Within GGA-PBEsol, VPd2Ag (space group P4/mmm) is found to have a K0 of 178 GPa.
Zn4STe3 (space group Cm) was studied in GGA-PBEsol, where its K0 equals 55 GPa.
Within GGA-PBEsol, zincblende HgTe (at 1 GPa) is found to have a K0 of 47 GPa. As measured, HgTe (zincblende, F-43m) at ambient pressure has a bulk modulus of 42.3 GPa.
CsRb2Ir3Te6 (space group #8) was studied in MACE-MPA-0 (machine-learned potential), where its K0 equals 45 GPa.
ordered Sc0.5In0.5N (space group #129) was studied in SOGGA11, where its K0 equals 197 GPa.
MgZnIn (space group #189) was studied in PET-OMAD-S (machine-learned potential), where its K0 equals 52 GPa.
MgRuNiAl (space group #216) was studied in GGA-PBEsol, where its K0 equals 156 GPa.
Within GGA-PBEsol, Cd2Ge (space group Fm-3m) is found to have a K0 of 56 GPa.
YFe2SiP (space group #107) was studied in GGA-PBEsol, where its K0 equals 168 GPa.
Within GGA-PBEsol, Nb5Ru (space group #65) is found to have a K0 of 209 GPa.
Ta2Zr3 (space group #69) was studied in GGA-PBEsol, where its K0 equals 119 GPa.
ordered NbAs0.5P0.5 (space group #160) was studied in MACE-MPA-0 (machine-learned potential), where its K0 equals 164 GPa.
MgRh2PdB (space group #123) was studied in GGA-PBEsol, where its K0 equals 184 GPa.
Within GGA-PBEsol, Zr3VC2N2 (space group #166) (remark: not the ground state; doubtful) is found to have a K0 of 260 GPa.
Zr6BSi2 (space group P-62m) was studied in GGA-PBEsol, where its K0 equals 136 GPa.
Within GGA-PBEsol, InGa2N2As (space group #44) is found to have a K0 of 115 GPa.
LiSr2NSe (space group #123) was studied in PET-OMAD-S (machine-learned potential), where its K0 equals 57 GPa.
Within SevenNet-0 (machine-learned potential), Nb8NiRu3 (space group C2/m) (remark: doubtful: it relaxed to a cell whose proportions differ from the given one's by over 8%) is found to have a K0 of 200 GPa.
Within HSE, HfZrIn (space group P63/mmc) is found to have a K0 of 109 GPa.
Within SevenNet-0 (machine-learned potential), Cu5Ga (space group #65) is found to have a K0 of 122 GPa.
Within vdW-DF-C09, LuSeCl (space group #216) is found to have a K0 of 73 GPa.
chalcopyrite CuBSe2 was studied in r²SCAN, where its K0 equals 98 GPa.
Within PET-OMat-S (machine-learned potential), YCrF6 (space group #148) is found to have a K0 of 74 GPa.
Within LDA, Sn2PbGeSe2Te2 (space group #6) is found to have a K0 of 34 GPa.
AgTlS (space group P-6m2) was studied in LDA, where its K0 equals 57 GPa.
Within GGA-PBEsol, Sc3SnO (space group #221) is found to have a K0 of 110 GPa.
Zr3VRu4 (space group #229) was studied in HISS, where its K0 equals 225 GPa.
Within LDA, Ge9Si (space group I-4) is found to have a K0 of 75 GPa.
ZrRuPdGa (space group #119) was studied in HSE, where its K0 equals 187 GPa.
Within GGA-PBEsol, CsZnI3 (space group Cmc21) is found to have a K0 of 7 GPa.
ordered Hg0.125Zn0.875S (space group #156) was studied in PET-MAD-S 1.6 (machine-learned potential), where its K0 equals 72 GPa.
Ti6BP2 (space group P-62m) was studied in MACE-MPA-0 (machine-learned potential), where its K0 equals 165 GPa.